Calculated properties

| Compound | Case | Theory | Remark | Result |
|---|---|---|---|---|
| gaseous Hf(OMe)4(PMe3) | name: tetramethoxo(trimethylphosphine)hafnium | G0W0@ωB97X-D3(BJ)//ωB97X-D3(BJ) | not checked against measurements | ionization energy of occupied level 13, counted from the highest, degenerate levels grouped 15.1 eV; ionization energy of occupied level 14, counted from the highest, degenerate levels grouped 15.1 eV; ionization energy of occupied level 15, counted from the highest, degenerate levels grouped 15.2 eV; ionization energy of occupied level 16, counted from the highest, degenerate levels grouped 15.5 eV; ionization energy of occupied level 17, counted from the highest, degenerate levels grouped 17.9 eV; ionization energy of occupied level 18, counted from the highest, degenerate levels grouped 21.3 eV |
| gaseous IrFCl2 | name: dichlorofluoroiridium | G0W0@ωB97X-D3(BJ)//ωB97X-D3(BJ) | not checked against measurements | ionization energy of occupied level 13, counted from the highest, degenerate levels grouped 14.1 eV; ionization energy of occupied level 14, counted from the highest, degenerate levels grouped 14.4 eV; ionization energy of occupied level 15, counted from the highest, degenerate levels grouped 14.6 eV; ionization energy of occupied level 16, counted from the highest, degenerate levels grouped 14.9 eV; ionization energy of occupied level 17, counted from the highest, degenerate levels grouped 15.0 eV; ionization energy of occupied level 18, counted from the highest, degenerate levels grouped 15.4 eV |
| gaseous GaCl2(NMe3) | name: dichloro(trimethylamine)gallium | G0W0@ωB97X-D3(BJ)//ωB97X-D3(BJ) | not checked against measurements | ionization energy of occupied level 13, counted from the highest, degenerate levels grouped 15.3 eV; ionization energy of occupied level 14, counted from the highest, degenerate levels grouped 17.2 eV; ionization energy of occupied level 15, counted from the highest, degenerate levels grouped 17.8 eV; ionization energy of occupied level 16, counted from the highest, degenerate levels grouped 21.1 eV; ionization energy of occupied level 17, counted from the highest, degenerate levels grouped 23.7 eV; ionization energy of occupied level 18, counted from the highest, degenerate levels grouped 23.9 eV |
| gaseous Ir(SiH3)(CO)2 | name: dicarbonyl(silyl)iridium | G0W0@ωB97X-D3(BJ)//ωB97X-D3(BJ) | not checked against measurements | ionization energy of occupied level 13, counted from the highest, degenerate levels grouped 19.7 eV; ionization energy of occupied level 14, counted from the highest, degenerate levels grouped 35.1 eV |
| gaseous CoCl2(NMe3) | name: dichloro(trimethylamine)cobalt | G0W0@ωB97X-D3(BJ)//ωB97X-D3(BJ) | not checked against measurements | ionization energy of occupied level 13, counted from the highest, degenerate levels grouped 12.8 eV; ionization energy of occupied level 14, counted from the highest, degenerate levels grouped 12.8 eV; ionization energy of occupied level 15, counted from the highest, degenerate levels grouped 13.4 eV; ionization energy of occupied level 16, counted from the highest, degenerate levels grouped 14.0 eV; ionization energy of occupied level 17, counted from the highest, degenerate levels grouped 14.2 eV; ionization energy of occupied level 18, counted from the highest, degenerate levels grouped 14.2 eV |
| gaseous Mn(O2CH)2 | name: bis(formato)manganese | G0W0@ωB97X-D3(BJ)//ωB97X-D3(BJ) | not checked against measurements | ionization energy of occupied level 13, counted from the highest, degenerate levels grouped 16.8 eV; ionization energy of occupied level 14, counted from the highest, degenerate levels grouped 17.4 eV; ionization energy of occupied level 15, counted from the highest, degenerate levels grouped 20.6 eV; ionization energy of occupied level 16, counted from the highest, degenerate levels grouped 30.8 eV; ionization energy of occupied level 17, counted from the highest, degenerate levels grouped 33.8 eV |
| gaseous IrClBr | name: bromochloroiridium | G0W0@ωB97X-D3(BJ)//ωB97X-D3(BJ) | not checked against measurements | ionization energy of occupied level 13, counted from the highest, degenerate levels grouped 14.9 eV; ionization energy of occupied level 14, counted from the highest, degenerate levels grouped 15.4 eV; ionization energy of occupied level 15, counted from the highest, degenerate levels grouped 24.5 eV; ionization energy of occupied level 16, counted from the highest, degenerate levels grouped 25.3 eV |
| gaseous Rh(allyl)(CO)2 | name: (allyl)dicarbonylrhodium | G0W0@ωB97X-D3(BJ)//ωB97X-D3(BJ) | not checked against measurements | ionization energy of occupied level 13, counted from the highest, degenerate levels grouped 18.9 eV; ionization energy of occupied level 14, counted from the highest, degenerate levels grouped 22.0 eV; ionization energy of occupied level 15, counted from the highest, degenerate levels grouped 25.6 eV; ionization energy of occupied level 16, counted from the highest, degenerate levels grouped 34.6 eV |
| gaseous Pt(CO)3(PMe3) | name: tricarbonyl(trimethylphosphine)platinum | G0W0@ωB97X-D3(BJ)//ωB97X-D3(BJ) | not checked against measurements | ionization energy of occupied level 13, counted from the highest, degenerate levels grouped 18.5 eV; ionization energy of occupied level 14, counted from the highest, degenerate levels grouped 18.9 eV; ionization energy of occupied level 15, counted from the highest, degenerate levels grouped 22.9 eV; ionization energy of occupied level 16, counted from the highest, degenerate levels grouped 24.8 eV; ionization energy of occupied level 17, counted from the highest, degenerate levels grouped 34.3 eV |
| gaseous Si(nPr)Cl2 | name: dichloro(propyl)silicon | G0W0@ωB97X-D3(BJ)//ωB97X-D3(BJ) | not checked against measurements | ionization energy of occupied level 13, counted from the highest, degenerate levels grouped 14.5 eV; ionization energy of occupied level 14, counted from the highest, degenerate levels grouped 15.0 eV; ionization energy of occupied level 15, counted from the highest, degenerate levels grouped 16.4 eV; ionization energy of occupied level 16, counted from the highest, degenerate levels grouped 16.7 eV; ionization energy of occupied level 17, counted from the highest, degenerate levels grouped 17.2 eV; ionization energy of occupied level 18, counted from the highest, degenerate levels grouped 20.0 eV |
| gaseous InClBr | name: bromochloroindium | G0W0@ωB97X-D3(BJ)//ωB97X-D3(BJ) | not checked against measurements | ionization energy of occupied level 13, counted from the highest, degenerate levels grouped 25.9 eV |
| gaseous Cu(nacnac)(C2H4) | name: (N,N'-dimethyl-2,4-pentanediiminato)(ethylene)copper | G0W0@ωB97X-D3(BJ)//ωB97X-D3(BJ) | not checked against measurements | ionization energy of occupied level 13, counted from the highest, degenerate levels grouped 12.5 eV; ionization energy of occupied level 14, counted from the highest, degenerate levels grouped 13.1 eV; ionization energy of occupied level 15, counted from the highest, degenerate levels grouped 13.6 eV; ionization energy of occupied level 16, counted from the highest, degenerate levels grouped 13.8 eV; ionization energy of occupied level 17, counted from the highest, degenerate levels grouped 14.1 eV; ionization energy of occupied level 18, counted from the highest, degenerate levels grouped 14.4 eV |